First-principles data

Within HSE06, a neutral vacant Ni site (Va_Ni) (8-fold site) in YNi4Ga6 (No. 187) (33-atom simulation cell) is found to have a density of states N(E) averaged over approximately EF ± 0.4 eV of 0.292 states/eV per atom.
A neutral S vacancy (6-fold site) in ikunolite (Bi4S3) (R-3m) (28-atom cell) was studied in r2SCAN+D3(BJ), where its density of states N(E) averaged over approximately EF ± 0.4 eV equals 0.254 states/eV per atom.
Within OFR2, Ti6MoCo5 (No. 71) is found to have a density of states N(E) averaged over approximately EF ± 0.4 eV of 0.679 states/eV per atom, a spin polarization near EF of 42.95 % and a largest local magnetic moment (spin contribution) of 0.973 Bohr magnetons.
Within HSE06, a Pb-on-Au substitution (Pb_Au) in beta-Ti3Au (substituted fraction x = 1/8) is found to have a density of states N(E) averaged over approximately EF ± 0.4 eV of 0.566 states/eV per atom.
Within LDA, Ru5Pt3Al8 (No. 221) (remark: doubtful) is found to have a density of states N(E) averaged over approximately EF ± 0.4 eV of 0.257 states/eV per atom.
A Hf-on-Zr substitution (Hf_Zr) in MgSc2Zr (No. 123) (substituted fraction x = 1/8) was studied in PBEsol, where its density of states N(E) averaged over approximately EF ± 0.4 eV equals 1.087 states/eV per atom.
Within r2SCAN, Y2VIrRh2 (No. 12) is found to have a density of states N(E) averaged over approximately EF ± 0.4 eV of 0.562 states/eV per atom and a ΔH_mix relative to Y2VIr3 (R-3m) and Y2VRh3 (R-3m) of -5.301 meV atom⁻¹.
Ca2Cu4AlGe3 (No. 115) was studied in HSE06, where its density of states N(E) averaged over approximately EF ± 0.4 eV equals 0.322 states/eV per atom.
Within r2SCAN-L, ZrFeNiPd3 (No. 160) is found to have a density of states N(E) averaged over approximately EF ± 0.4 eV of 0.928 states/eV per atom, a spin polarization near EF of -52.59 % and a largest local magnetic moment (spin contribution) of 3.079 Bohr magnetons.
Neutral Cu at an interstitial site (Cu_i) in ordered Sn0.125Si0.875 (No. 11) (32-atom simulation cell) was studied in r2SCAN+SOC, where its density of states N(E) averaged over approximately EF ± 0.4 eV equals 0.143 states/eV per atom.
Within OFR2, an As-on-S substitution (As_S) (site 1 of 8) in Hf2ZrNbS8 (No. 156) (substituted fraction x = 1/24) is found to have a density of states N(E) averaged over approximately EF ± 0.4 eV of 0.303 states/eV per atom.
Within r2SCAN, HfCo2NiSi5 (P3m1) is found to have a density of states N(E) averaged over approximately EF ± 0.4 eV of 0.352 states/eV per atom.
Mg2In9Sn (No. 123) was studied in PBEsol, where its density of states N(E) averaged over approximately EF ± 0.4 eV equals 0.432 states/eV per atom.
Within LDA, La3Rh2In2Ga (Amm2) is found to have a density of states N(E) averaged over approximately EF ± 0.4 eV of 0.751 states/eV per atom.
Within SCAN, BaCaCoWO6 (No. 216) is found to have a density of states N(E) averaged over approximately EF ± 0.4 eV of 0.317 states/eV per atom, a spin polarization near EF of -99.43 % and a largest local magnetic moment (spin contribution) of 2.662 Bohr magnetons.
Within r2SCAN+rVV10, a neutral native Se interstitial (Se_i) in TaW3SSe7 (No. 6) (24-atom simulation cell) (remark: doubtful: the cells may differ in a second way, such as a distortion that only some of them made, so their differences needn't come from the stated change) is found to have a density of states N(E) averaged over approximately EF ± 0.4 eV of 0.232 states/eV per atom.
A Cd-on-Zn substitution (Cd_Zn) (site 1 of 3) in Ca2Au3Zn4Al (No. 21) (substituted fraction x = 1/12) was studied in optPBE-vdW, where its density of states N(E) averaged over approximately EF ± 0.4 eV equals 0.440 states/eV per atom.
A Fe-on-Cu substitution (Fe_Cu) in TaNb4Cu4Si4 (No. 87) (substituted fraction x = 1/8) was studied in PBEsol, where its density of states N(E) averaged over approximately EF ± 0.4 eV equals 0.432 states/eV per atom, its spin polarization near EF equals -12.74 %, its net spin magnetic moment per cell equals 1.942 Bohr magnetons and its largest local magnetic moment (spin contribution) equals 1.682 Bohr magnetons.
Within r2SCAN+rVV10, Hf2Ti3VN6 (No. 6) is found to have a density of states N(E) averaged over approximately EF ± 0.4 eV of 0.396 states/eV per atom, a spin polarization near EF of 9.26 % and a largest local magnetic moment (spin contribution) of 1.784 Bohr magnetons.
Co4NiCu (No. 146) was studied in PBEsol, where its density of states N(E) averaged over approximately EF ± 0.4 eV equals 1.037 states/eV per atom, its spin polarization near EF equals -63.88 % and its largest local magnetic moment (spin contribution) equals 1.670 Bohr magnetons.
Al substituting for Ge in YPdZnGe2 (I-4m2) (1 in 10) was studied in BEEF-vdW, where its density of states N(E) averaged over approximately EF ± 0.4 eV equals 0.251 states/eV per atom.
W4C3 (No. 139) was studied in r2SCAN+SOC, where its density of states N(E) averaged over approximately EF ± 0.4 eV equals 0.377 states/eV per atom.
Within HISS, As substituting for Cu (site 1 of 2) in Cu3SbSe4 (I-42m) (1 in 12) is found to have a density of states N(E) averaged over approximately EF ± 0.4 eV of 0.204 states/eV per atom.
Within r2SCAN, Hf3GaC (Cmcm) is found to have a density of states N(E) averaged over approximately EF ± 0.4 eV of 0.495 states/eV per atom.